Relaxed structures from a DFT study of an O vacancy near the interface of amorphous Al2O3 on SnO(001)

They can include metastable forms and reference structures, such as a clean host or a free molecule. Learned potentials proposed many of the starting structures, and made any amorphous part.

A periodic cell (Al50O122Sn48, charge +1, net moment 1 μB), relaxed in r2SCAN+rVV10:
220
Lattice="10.7281 0 0 0 10.7281 0 0 0 28.4067" pbc="T T T"
Sn 1.698 2.186 1.526
Sn 7.05 2.247 1.546
Sn 4.386 4.847 1.513
Sn 9.943 4.92 1.491
Sn 7.209 7.583 1.466
Sn 9.81 10.22 1.467
Sn 4.41 10.204 1.694
Sn 1.817 7.473 1.79
O 5.703 0.877 2.54
O 8.333 0.927 2.55
O 8.427 3.571 2.457
O 5.864 6.222 2.565
O 8.564 6.258 2.612
O 5.815 8.932 2.615
O 0.345 0.844 2.703
O 3.04 0.769 2.652
O 3.068 3.461 2.736
O 5.774 3.513 2.656
O 0.445 8.891 2.696
O 8.501 8.944 2.707
O 0.39 3.527 2.755
O 0.513 6.192 2.829
O 3.172 6.158 2.813
O 3.177 8.847 2.783
Sn 9.738 2.206 3.81
Sn 7.184 4.911 3.761
Sn 7.154 10.263 3.82
Sn 4.394 2.185 3.87
Sn 4.566 7.494 3.899
Sn 9.804 7.57 3.898
Sn 1.681 10.253 3.907
Sn 1.771 4.772 3.985
Sn 7.18 2.05 6.34
Sn 9.952 4.707 6.346
Sn 7.264 7.409 6.35
Sn 4.493 10.062 6.349
Sn 9.856 10.07 6.344
Sn 1.822 2.008 6.357
Sn 4.596 4.696 6.358
Sn 1.903 7.368 6.351
O 3.215 3.336 7.448
O 0.506 8.709 7.437
O 0.444 0.662 7.49
O 3.117 0.654 7.504
O 5.805 0.693 7.468
O 8.483 0.697 7.478
O 0.525 3.343 7.533
O 8.579 3.377 7.46
O 0.603 6.024 7.503
O 3.281 6.021 7.496
O 5.964 6.052 7.482
O 8.637 6.065 7.471
O 3.196 8.7 7.538
O 5.873 8.736 7.467
O 8.561 8.745 7.542
O 5.892 3.379 7.559
Sn 9.864 2.01 8.645
Sn 9.947 7.378 8.65
Sn 7.174 10.084 8.649
Sn 4.506 2.007 8.657
Sn 1.911 4.678 8.653
Sn 7.279 4.717 8.653
Sn 4.583 7.375 8.654
Sn 1.807 10.039 8.652
Sn 1.886 1.843 11.151
Sn 7.233 1.904 11.197
Sn 10.041 4.498 11.158
Sn 4.7 4.587 11.169
Sn 2.002 7.237 11.198
Sn 7.277 7.298 11.198
Sn 9.868 9.934 11.194
Sn 4.518 9.951 11.221
O 3.319 3.202 12.209
O 0.462 0.509 12.288
O 8.492 0.517 12.347
O 5.827 0.593 12.347
O 8.667 3.218 12.308
O 3.368 5.896 12.333
O 8.735 5.904 12.271
O 0.517 8.53 12.318
O 5.913 8.648 12.338
O 3.14 0.544 12.389
O 0.624 3.179 12.373
O 5.978 3.275 12.422
O 0.688 5.865 12.36
O 6.057 5.951 12.361
O 3.218 8.587 12.439
O 8.6 8.555 12.512
Sn 10.004 7.183 13.322
Sn 4.547 1.918 13.521
Sn 9.94 1.87 13.516
Sn 2.043 4.481 13.453
Sn 7.354 4.575 13.514
Sn 1.83 9.944 13.54
Sn 7.183 9.977 13.54
Sn 4.635 7.251 13.557
O 10.508 4.516 15.689
Al 10.408 6.478 15.904
O 1.516 6.218 16.136
O 3.05 8.802 16.548
Al 1.375 4.499 16.619
O 0.087 8.148 16.735
O 8.943 6.013 16.959
Al 1.864 7.683 17.023
O 2.594 3.476 17.181
Al 9.531 4.335 17.153
O 8.883 0.017 17.417
O 0.558 1.596 17.421
O 8.625 2.925 17.65
O 5.773 3.984 17.69
Al 9.857 9.249 17.71
Al 3.837 9.777 17.709
Al 2.17 1.991 17.943
Al 9.693 1.489 17.99
O 8.29 8.501 18.032
O 3.379 0.695 18.069
O 0.268 4.663 18.141
O 5.626 9.384 18.075
Al 7.319 10.176 18.258
Al 6.93 2.927 18.399
Al 8.335 6.8 18.417
O 4.338 6.659 18.549
O 1.713 7.056 18.742
O 6.673 1.188 18.778
Al 5.691 5.108 19.018
O 6.731 6.596 18.961
Al 5.514 7.868 19.039
O 3.036 9.292 19.243
O 10.688 9.387 19.297
Al 0.459 5.88 19.438
O 9.605 1.197 19.722
Al 3.185 6.134 19.74
O 9.427 6.167 19.653
O 2.13 1.915 19.824
O 7.062 4.058 19.804
Al 2.979 0.258 19.958
Al 1.538 8.549 20.024
O 7.663 10.077 20.05
O 1.827 4.989 20.354
O 4.513 5.087 20.447
Al 6.398 0.729 20.549
Al 9.507 10.044 20.535
O 5.647 8.362 20.779
O 4.503 0.568 20.85
O 0.513 7.241 20.875
Al 2.048 3.267 20.957
O 2.965 7.301 21.132
Al 9.982 1.956 21.216
O 1.846 9.941 21.226
Al 9.394 6.657 21.424
O 8.912 8.429 21.393
O 6.259 2.276 21.455
Al 7.258 3.862 21.544
Al 7.197 8.944 21.616
O 0.576 2.961 21.856
O 3.539 3.148 21.915
O 8.85 3.14 21.876
O 7.842 5.715 21.936
O 9.993 0.335 21.972
Al 4.417 7.917 21.982
Al 4.662 1.829 22.098
Al 1.476 6.354 22.146
Al 4.288 4.848 22.223
O 6.776 10.606 22.174
O 10.548 5.557 22.444
O 4.952 6.461 22.759
Al 2.035 9.406 22.875
Al 10.068 3.903 22.994
O 5.947 4.273 23.015
O 2.633 5.221 23.041
O 3.829 9.199 23.129
Al 6.688 6.246 23.17
O 6.926 8.085 23.162
O 1.482 7.751 23.345
Al 10.348 0.436 23.709
Al 7.199 0.423 23.761
O 4.741 1.556 23.88
O 1.262 10.529 23.968
O 7.272 2.138 24.128
O 10.199 2.169 24.157
O 8.797 10.534 24.257
Al 5.777 3.138 24.421
O 9.037 4.351 24.413
Al 4.654 9.603 24.654
Al 2.666 4.691 24.764
O 6.326 10.076 24.828
O 7.044 6.399 24.904
Al 1.392 7.292 25.037
Al 6.911 8.27 24.97
O 4.051 3.61 25.057
O 1.031 4.151 25.205
Al 8.549 2.765 25.254
Al 3.795 1.764 25.515
O 5.117 8.103 25.454
O 2.811 6.289 25.592
O 10.603 6.592 25.579
Al 0.465 2.442 25.693
O 2.045 1.674 25.81
Al 10.021 4.911 25.8
O 3.594 10.477 25.761
O 1.404 8.76 25.911
Al 1.542 10.586 25.884
Al 8.903 10.488 26.046
O 10.559 0.421 26.055
O 6.869 3.627 26.056
O 8.361 8.704 26.131
Al 6.969 5.45 26.382
O 7.976 1.218 26.495
O 9.823 3.236 26.531
Al 4.254 6.979 26.506
O 4.998 1.666 26.803
Al 9.46 7.397 26.76
O 8.654 5.792 26.906
Al 6.607 2.117 27.149
O 5.487 5.937 27.127
Al 3.665 9.941 27.518
O 3.415 8.165 27.552
Al 1.468 8.52 27.705
O 1.945 10.277 27.778
O 10.525 8.034 27.96

A periodic cell (Al50O122Sn48, charge +2), relaxed in HSE06+D3(BJ):
220
Lattice="10.7281 0 0 0 10.7281 0 0 0 28.4067" pbc="T T T"
Sn 9.989 4.877 1.447
Sn 7.258 7.547 1.424
Sn 9.86 10.158 1.432
Sn 1.727 2.156 1.487
Sn 7.082 2.212 1.496
Sn 4.427 4.845 1.465
Sn 4.435 10.187 1.653
Sn 1.855 7.46 1.77
O 8.464 3.519 2.413
O 5.723 0.861 2.494
O 8.351 0.882 2.496
O 5.916 6.204 2.534
O 3.075 0.759 2.618
O 5.817 3.493 2.602
O 8.614 6.207 2.567
O 5.846 8.922 2.562
O 0.378 0.805 2.662
O 0.423 3.489 2.741
O 3.103 3.451 2.685
O 0.484 8.851 2.704
O 8.538 8.893 2.686
O 0.565 6.156 2.789
O 3.221 6.161 2.781
O 3.212 8.846 2.761
Sn 9.767 2.159 3.745
Sn 7.23 4.87 3.693
Sn 7.191 10.227 3.75
Sn 4.434 2.171 3.794
Sn 4.617 7.481 3.839
Sn 1.816 4.744 3.927
Sn 9.844 7.516 3.85
Sn 1.728 10.232 3.861
Sn 1.788 2.042 6.375
Sn 7.149 2.08 6.352
Sn 9.931 4.718 6.362
Sn 4.573 4.751 6.369
Sn 1.888 7.406 6.369
Sn 7.252 7.442 6.365
Sn 4.469 10.114 6.364
Sn 9.834 10.079 6.367
O 3.185 3.388 7.43
O 0.493 8.723 7.447
O 5.86 8.787 7.449
O 0.412 0.678 7.481
O 3.087 0.706 7.503
O 5.773 0.743 7.477
O 8.452 0.707 7.455
O 0.495 3.358 7.546
O 5.863 3.43 7.544
O 8.55 3.388 7.46
O 0.594 6.038 7.48
O 3.271 6.077 7.501
O 5.954 6.103 7.484
O 8.627 6.077 7.459
O 3.182 8.753 7.531
O 8.549 8.756 7.557
Sn 9.834 2.021 8.638
Sn 4.479 2.061 8.647
Sn 1.892 4.712 8.644
Sn 7.258 4.746 8.643
Sn 4.574 7.427 8.647
Sn 9.934 7.386 8.647
Sn 1.791 10.073 8.649
Sn 7.154 10.115 8.643
Sn 1.818 1.908 11.16
Sn 7.171 1.965 11.202
Sn 9.988 4.54 11.175
Sn 4.647 4.686 11.17
Sn 1.958 7.314 11.223
Sn 7.257 7.374 11.225
Sn 4.47 10.045 11.23
Sn 9.817 9.954 11.235
O 3.253 3.297 12.162
O 0.401 0.542 12.288
O 8.425 0.545 12.318
O 8.604 3.251 12.302
O 0.651 5.902 12.336
O 8.712 5.94 12.279
O 3.334 5.992 12.339
O 5.887 8.742 12.308
O 3.078 0.637 12.379
O 5.763 0.687 12.352
O 0.561 3.215 12.382
O 5.917 3.369 12.388
O 6.028 6.041 12.355
O 0.486 8.555 12.362
O 3.188 8.684 12.428
O 8.574 8.578 12.563
Sn 1.996 4.545 13.445
Sn 9.978 7.199 13.351
Sn 9.882 1.913 13.513
Sn 4.48 2.021 13.503
Sn 7.298 4.635 13.506
Sn 7.128 10.048 13.542
Sn 4.603 7.343 13.55
Sn 1.796 10.017 13.55
O 10.505 4.505 15.735
Al 10.404 6.461 15.944
O 1.51 6.208 16.165
O 3.037 8.793 16.569
Al 1.363 4.496 16.67
O 0.079 8.137 16.759
O 8.943 5.998 16.992
Al 1.855 7.675 17.052
O 2.573 3.441 17.167
Al 9.537 4.326 17.206
O 8.879 -0.001 17.445
O 0.543 1.582 17.453
O 8.631 2.917 17.697
O 5.781 3.966 17.718
Al 9.851 9.234 17.743
Al 3.829 9.757 17.736
Al 9.686 1.47 18.028
Al 2.157 1.972 17.962
O 3.362 0.674 18.088
O 8.286 8.488 18.057
O 5.624 9.37 18.095
O 0.275 4.665 18.182
Al 7.318 10.162 18.291
Al 6.931 2.914 18.437
Al 8.336 6.791 18.445
O 4.342 6.649 18.572
O 6.678 1.174 18.808
O 1.718 7.048 18.765
Al 5.69 5.095 19.038
O 6.731 6.58 18.975
Al 5.52 7.853 19.058
O 3.034 9.282 19.265
O 10.687 9.373 19.32
Al 0.465 5.886 19.473
O 9.433 6.166 19.675
O 9.606 1.171 19.754
O 2.138 1.912 19.841
O 7.051 4.047 19.834
Al 3.19 6.133 19.763
Al 2.982 0.25 19.974
Al 1.54 8.546 20.043
O 7.663 10.063 20.076
O 1.831 4.991 20.384
O 4.506 5.072 20.456
Al 6.395 0.711 20.572
Al 9.509 10.031 20.556
O 5.655 8.344 20.793
O 4.504 0.564 20.864
O 0.522 7.239 20.891
Al 2.053 3.261 20.974
Al 9.989 1.932 21.242
O 2.975 7.29 21.153
O 1.857 9.931 21.241
Al 9.398 6.652 21.44
O 8.913 8.417 21.411
O 6.269 2.255 21.477
Al 7.262 3.843 21.564
Al 7.2 8.931 21.626
O 0.575 2.956 21.861
O 3.543 3.136 21.93
O 8.854 3.122 21.881
O 10.008 0.314 21.991
O 7.859 5.695 21.959
Al 4.431 7.895 21.994
Al 4.668 1.821 22.105
Al 1.491 6.338 22.145
Al 4.294 4.833 22.226
O 6.767 10.584 22.188
O 10.557 5.554 22.443
O 4.965 6.438 22.763
Al 2.052 9.378 22.878
Al 10.068 3.907 22.969
O 5.954 4.254 23.02
O 2.645 5.208 23.049
O 3.842 9.172 23.139
Al 6.695 6.233 23.17
O 6.926 8.067 23.166
O 1.499 7.727 23.348
Al 10.359 0.404 23.725
Al 7.199 0.407 23.764
O 4.753 1.54 23.886
O 1.274 10.497 23.969
O 7.282 2.117 24.144
O 10.209 2.138 24.165
O 8.797 10.513 24.246
Al 5.785 3.116 24.417
O 9.065 4.326 24.409
Al 4.673 9.582 24.652
Al 2.688 4.671 24.761
O 6.341 10.056 24.836
O 7.057 6.385 24.902
Al 1.42 7.26 25.03
Al 6.925 8.252 24.967
O 4.063 3.586 25.06
Al 8.585 2.737 25.237
O 1.06 4.131 25.211
Al 3.809 1.746 25.514
O 5.137 8.091 25.465
O 2.838 6.263 25.594
O 10.632 6.562 25.575
Al 0.492 2.433 25.67
O 2.056 1.642 25.809
Al 10.048 4.883 25.789
O 3.612 10.453 25.759
O 1.431 8.727 25.905
Al 1.549 10.556 25.867
O 10.564 0.365 26.038
Al 8.906 10.46 26.023
O 6.885 3.611 26.055
O 8.381 8.678 26.126
Al 6.992 5.431 26.37
O 8 1.19 26.5
O 9.853 3.212 26.523
Al 4.28 6.954 26.498
Al 9.487 7.371 26.737
O 5.01 1.652 26.802
O 8.678 5.77 26.898
Al 6.625 2.093 27.107
O 5.519 5.926 27.134
Al 3.665 9.9 27.493
O 3.432 8.129 27.554
Al 1.483 8.487 27.683
O 1.954 10.241 27.773
O 10.549 7.985 27.954

A periodic cell (Al50O122Sn48, charge +2), relaxed in HSE06+D3(BJ):
220
Lattice="10.7281 0 0 0 10.7281 0 0 0 28.4067" pbc="T T T"
Sn 1.692 2.061 1.426
Sn 4.328 4.705 1.446
Sn 7.225 7.453 1.415
Sn 9.895 10.121 1.406
Sn 7.044 2.138 1.48
Sn 9.893 4.87 1.473
Sn 4.483 9.992 1.458
Sn 1.786 7.336 1.755
O 3.126 0.6 2.417
O 5.781 0.676 2.393
O 8.334 3.536 2.365
O 8.39 0.891 2.459
O 5.817 6.039 2.452
O 5.696 3.318 2.56
O 5.872 8.749 2.568
O 8.557 8.886 2.595
O 0.428 0.775 2.687
O 2.993 3.279 2.701
O 0.319 3.459 2.667
O 8.513 6.2 2.659
O 3.245 8.695 2.66
O 0.492 8.823 2.689
O 3.126 5.992 2.774
O 0.462 6.119 2.853
Sn 4.378 1.969 3.706
Sn 9.761 2.101 3.728
Sn 7.127 4.79 3.681
Sn 7.175 10.161 3.682
Sn 4.575 7.361 3.788
Sn 1.808 10.148 3.779
Sn 1.738 4.636 3.92
Sn 9.803 7.514 3.866
Sn 7.112 2.008 6.331
Sn 4.507 4.623 6.346
Sn 9.864 4.69 6.35
Sn 1.856 7.324 6.349
Sn 7.216 7.368 6.348
Sn 4.471 9.987 6.34
Sn 9.836 10.056 6.347
Sn 1.747 1.957 6.357
O 3.078 0.58 7.443
O 8.445 0.679 7.443
O 3.119 3.263 7.444
O 8.484 3.36 7.437
O 5.893 5.984 7.426
O 0.492 8.687 7.419
O 0.404 0.64 7.515
O 5.765 0.628 7.451
O 0.428 3.321 7.497
O 5.799 3.313 7.541
O 0.534 5.999 7.477
O 3.212 5.953 7.476
O 8.568 6.049 7.483
O 3.178 8.628 7.517
O 5.858 8.669 7.476
O 8.545 8.73 7.502
Sn 4.442 1.936 8.626
Sn 9.795 1.992 8.624
Sn 1.831 4.632 8.625
Sn 7.191 4.674 8.627
Sn 4.541 7.302 8.627
Sn 9.905 7.36 8.628
Sn 1.79 9.992 8.63
Sn 7.151 10.045 8.623
Sn 1.778 1.845 11.146
Sn 7.132 1.908 11.191
Sn 9.942 4.52 11.169
Sn 4.605 4.581 11.159
Sn 1.934 7.242 11.204
Sn 7.233 7.304 11.214
Sn 4.455 9.94 11.211
Sn 9.797 9.934 11.219
O 3.203 3.194 12.177
O 0.372 0.516 12.305
O 3.051 0.531 12.329
O 8.399 0.526 12.318
O 5.734 0.589 12.33
O 8.553 3.231 12.282
O 0.617 5.875 12.343
O 3.299 5.889 12.317
O 5.992 5.942 12.314
O 8.677 5.923 12.303
O 0.473 8.529 12.326
O 5.874 8.644 12.322
O 0.512 3.191 12.355
O 5.866 3.27 12.404
O 3.175 8.58 12.423
O 8.566 8.565 12.529
Sn 9.96 7.189 13.341
Sn 1.954 4.484 13.437
Sn 4.441 1.912 13.489
Sn 9.84 1.889 13.501
Sn 7.253 4.573 13.502
Sn 4.576 7.242 13.535
Sn 1.779 9.947 13.528
Sn 7.11 9.988 13.53
O 10.507 4.551 15.741
Al 10.413 6.51 15.944
O 1.52 6.255 16.153
O 3.07 8.825 16.571
Al 1.375 4.543 16.66
O 0.096 8.186 16.768
O 8.956 6.051 17.005
Al 1.875 7.717 17.046
O 2.584 3.488 17.164
Al 9.551 4.379 17.217
O 8.898 0.051 17.468
O 0.56 1.623 17.481
O 8.657 2.974 17.739
Al 3.856 9.796 17.736
O 5.82 4.019 17.781
Al 9.872 9.286 17.754
Al 2.179 2.021 17.963
O 3.377 0.715 18.081
Al 9.704 1.52 18.056
O 8.308 8.54 18.077
O 5.65 9.416 18.124
O 0.292 4.724 18.181
Al 7.343 10.208 18.316
Al 6.97 2.971 18.498
Al 8.359 6.843 18.461
O 4.382 6.688 18.604
O 6.723 1.226 18.84
O 1.745 7.099 18.761
O 6.766 6.631 19.019
Al 5.732 5.147 19.099
Al 5.549 7.901 19.09
O 3.055 9.326 19.262
O 10.698 9.425 19.338
Al 0.486 5.944 19.468
O 9.45 6.213 19.696
O 9.618 1.219 19.784
O 2.175 1.964 19.848
Al 3.221 6.17 19.78
O 7.078 4.094 19.913
Al 3.01 0.293 19.959
Al 1.563 8.6 20.038
O 7.683 10.1 20.109
O 1.852 5.037 20.366
O 4.545 5.126 20.507
Al 6.44 0.75 20.592
Al 9.525 10.073 20.582
O 4.556 0.59 20.814
O 5.688 8.369 20.834
O 0.545 7.301 20.88
Al 2.081 3.319 20.976
O 3.004 7.333 21.158
O 1.884 9.985 21.24
Al 10.011 1.983 21.266
O 6.288 2.286 21.522
Al 9.409 6.701 21.46
O 8.924 8.463 21.468
Al 7.272 3.883 21.653
Al 7.21 8.961 21.692
O 0.604 3.006 21.877
O 3.574 3.173 21.926
O 8.881 3.167 21.928
O 10.035 0.364 22.017
O 7.872 5.771 22.04
Al 4.461 7.901 22.023
Al 4.666 1.843 22.054
Al 1.518 6.4 22.118
O 6.809 10.635 22.235
Al 4.343 4.844 22.275
O 10.588 5.616 22.428
O 4.974 6.456 22.831
Al 2.087 9.424 22.875
Al 10.118 3.982 22.966
O 2.64 5.237 22.983
O 6.008 4.273 23.133
O 3.88 9.197 23.121
Al 6.707 6.31 23.258
O 1.535 7.776 23.33
O 6.873 8.148 23.261
Al 10.452 0.449 23.738
O 4.496 1.224 23.724
Al 7.357 0.452 23.785
O 1.359 10.563 23.987
O 7.294 2.156 24.185
O 10.245 2.163 24.216
Al 4.703 10.235 24.275
O 8.912 10.541 24.298
O 9.134 4.397 24.407
Al 5.883 3.211 24.68
Al 2.689 4.693 24.67
O 4.039 3.57 24.843
O 6.355 10.161 24.814
O 6.929 6.523 25.016
Al 1.527 7.301 25.009
Al 6.807 8.397 25.111
Al 8.67 2.805 25.23
O 1.091 4.167 25.181
Al 3.781 1.792 25.384
O 2.955 6.262 25.486
O 0.002 6.629 25.579
Al 0.533 2.467 25.72
O 3.692 10.565 25.691
Al 10.122 4.954 25.789
O 2.105 1.72 25.878
O 1.583 8.761 25.881
Al 1.693 10.599 25.943
O 5.159 8.367 26.049
O 10.693 0.397 26.127
O 7.105 3.731 26.096
Al 9.035 10.504 26.083
O 5.321 1.98 26.211
O 8.395 8.765 26.164
Al 7.078 5.518 26.442
O 8.132 1.244 26.508
O 9.916 3.294 26.544
Al 4.325 6.837 26.558
Al 9.551 7.471 26.703
O 8.764 5.875 26.873
Al 6.781 2.168 27.094
Al 3.938 9.438 27.114
O 5.528 5.767 27.172
O 3.313 7.813 27.639
Al 1.57 8.482 27.681
O 2.281 10.137 27.724
O 10.594 8.133 27.902

A periodic cell (Al50O122Sn48, charge +1, net moment 1 μB), relaxed in HSE06+D3(BJ):
220
Lattice="10.7281 0 0 0 10.7281 0 0 0 28.4067" pbc="T T T"
Sn 7.138 2.009 1.59
Sn 1.76 2.114 1.607
Sn 4.537 4.695 1.569
Sn 9.979 4.761 1.573
Sn 7.238 7.402 1.552
Sn 9.772 10.135 1.592
Sn 1.837 7.472 1.79
Sn 4.399 10.099 1.785
O 8.558 3.381 2.603
O 0.374 0.792 2.745
O 5.951 6.023 2.702
O 3.251 6.12 2.723
O 8.634 6.07 2.709
O 5.771 8.716 2.651
O 5.712 0.644 2.761
O 3.053 0.73 2.763
O 8.379 0.724 2.836
O 5.875 3.325 2.794
O 3.186 3.416 2.801
O 0.594 6.151 2.832
O 0.417 8.836 2.783
O 8.467 8.75 2.795
O 0.499 3.469 2.87
O 3.128 8.803 2.918
Sn 7.267 4.701 3.844
Sn 4.469 2.076 3.941
Sn 9.806 2.098 3.906
Sn 4.587 7.355 3.908
Sn 9.846 7.433 3.927
Sn 7.131 10.066 3.926
Sn 1.879 4.743 3.965
Sn 1.69 10.187 3.958
Sn 1.798 1.996 6.444
Sn 7.162 1.955 6.435
Sn 4.59 4.652 6.441
Sn 9.951 4.655 6.432
Sn 7.228 7.32 6.437
Sn 1.864 7.363 6.437
Sn 4.435 10.013 6.439
Sn 9.798 10.016 6.442
O 0.395 0.645 7.536
O 3.215 3.326 7.539
O 8.578 3.289 7.513
O 3.27 6.012 7.538
O 0.445 8.691 7.535
O 5.813 8.654 7.52
O 3.071 0.643 7.587
O 5.758 0.609 7.557
O 8.437 0.61 7.6
O 0.525 3.328 7.639
O 5.895 3.293 7.62
O 0.595 6.01 7.577
O 5.953 5.971 7.597
O 8.63 5.977 7.557
O 3.135 8.687 7.647
O 8.5 8.656 7.624
Sn 4.485 1.961 8.72
Sn 9.846 1.961 8.709
Sn 7.274 4.628 8.714
Sn 1.908 4.668 8.713
Sn 4.548 7.327 8.718
Sn 9.912 7.324 8.718
Sn 1.756 10.026 8.721
Sn 7.117 9.993 8.72
Sn 1.819 1.86 11.198
Sn 7.166 1.865 11.246
Sn 9.987 4.488 11.196
Sn 4.655 4.585 11.212
Sn 1.939 7.269 11.245
Sn 7.207 7.269 11.249
Sn 9.785 9.928 11.249
Sn 4.428 9.946 11.278
O 3.272 3.222 12.24
O 0.375 0.53 12.299
O 8.618 3.18 12.314
O 3.324 5.92 12.335
O 8.697 5.866 12.308
O 8.405 0.476 12.405
O 3.053 0.564 12.427
O 5.739 0.562 12.39
O 0.575 3.196 12.415
O 5.934 3.243 12.445
O 0.644 5.89 12.366
O 6.016 5.917 12.413
O 0.428 8.548 12.364
O 5.829 8.618 12.352
O 8.512 8.508 12.549
O 3.132 8.607 12.51
Sn 9.943 7.169 13.344
Sn 9.883 1.873 13.546
Sn 1.993 4.509 13.468
Sn 7.309 4.54 13.544
Sn 4.479 1.92 13.554
Sn 4.567 7.243 13.595
Sn 7.095 9.94 13.576
Sn 1.746 9.966 13.585
O 10.469 4.525 15.685
Al 10.381 6.485 15.914
O 1.484 6.225 16.116
O 3.048 8.768 16.492
Al 1.341 4.507 16.6
O 0.067 8.164 16.71
O 8.926 6.024 16.966
Al 1.841 7.687 17.006
O 2.544 3.424 17.052
Al 9.518 4.352 17.166
O 8.847 0.011 17.382
O 0.521 1.566 17.393
O 8.615 2.946 17.663
O 5.788 4.002 17.741
Al 9.835 9.255 17.696
Al 3.831 9.745 17.657
Al 2.146 1.964 17.868
O 3.349 0.662 17.969
Al 9.659 1.483 17.959
O 8.278 8.505 18.034
O 5.621 9.371 18.048
O 0.267 4.679 18.121
Al 7.301 10.18 18.257
Al 6.935 2.943 18.448
Al 8.333 6.81 18.43
O 4.348 6.648 18.563
O 1.701 7.074 18.711
O 6.676 1.202 18.782
O 6.736 6.595 18.977
Al 5.515 7.864 19.036
Al 5.702 5.109 19.081
O 3.025 9.284 19.18
O 10.672 9.394 19.268
Al 0.468 5.892 19.425
O 9.428 6.158 19.643
O 9.549 1.189 19.679
O 2.176 1.922 19.738
Al 3.2 6.138 19.757
Al 2.982 0.252 19.875
O 7.033 4.035 19.883
Al 1.54 8.553 19.984
O 7.639 10.081 20.043
O 1.855 4.995 20.272
Al 6.381 0.744 20.539
O 4.522 5.104 20.49
Al 9.502 10.046 20.508
O 4.519 0.558 20.731
O 0.51 7.252 20.835
O 5.648 8.356 20.766
Al 2.061 3.278 20.867
Al 9.947 1.98 21.145
O 2.96 7.32 21.106
O 1.85 9.966 21.149
Al 9.381 6.652 21.413
O 8.901 8.434 21.37
O 6.21 2.248 21.523
O 0.531 3.026 21.647
Al 7.208 3.844 21.638
Al 7.191 8.968 21.582
O 10.027 0.36 21.902
O 3.517 3.131 21.88
O 8.806 3.1 21.898
Al 4.579 1.758 22.044
O 7.836 5.758 21.96
Al 4.423 7.887 21.969
Al 1.456 6.388 22.117
O 6.8 10.632 22.173
Al 4.299 4.81 22.271
O 10.547 5.555 22.395
O 4.951 6.453 22.784
Al 2.056 9.434 22.793
Al 10.08 3.876 22.953
O 2.595 5.253 22.971
O 3.817 9.172 23.039
O 5.97 4.282 23.08
O 6.864 8.196 23.146
Al 6.688 6.302 23.182
O 1.458 7.803 23.282
Al 10.467 0.532 23.611
O 4.346 1.04 23.646
Al 7.349 0.573 23.66
O 1.331 10.56 23.909
O 10.461 2.257 23.977
O 7.239 2.212 24.225
O 8.901 10.647 24.178
O 9.1 4.37 24.383
Al 4.629 9.946 24.414
Al 5.818 3.32 24.736
O 3.96 3.622 24.736
Al 2.628 4.785 24.692
O 7.096 6.575 24.887
Al 6.903 8.378 24.934
O 6.371 10.37 24.886
Al 1.43 7.394 24.979
Al 3.691 1.802 25.171
O 1.053 4.248 25.276
O 5.12 8.386 25.336
Al 8.367 2.994 25.433
O 2.871 6.394 25.476
O 10.654 6.673 25.508
Al 0.451 2.496 25.615
Al 10.076 4.98 25.744
O 2.05 1.765 25.757
O 3.615 10.582 25.753
O 6.945 3.986 25.948
O 1.441 8.851 25.868
Al 1.625 10.67 25.857
O 10.642 0.522 26.002
O 5.238 2 26.006
O 8.42 8.794 26.045
Al 9.047 10.53 25.958
Al 6.29 0.706 26.44
Al 7.032 5.669 26.388
Al 4.299 7.171 26.353
O 7.981 1.071 26.539
O 9.811 3.268 26.486
Al 9.546 7.494 26.687
O 8.742 5.916 26.884
O 5.527 6.195 27.053
O 3.424 8.213 27.5
Al 3.776 9.965 27.481
Al 1.539 8.613 27.657
O 2.042 10.347 27.756
O 10.599 8.125 27.899
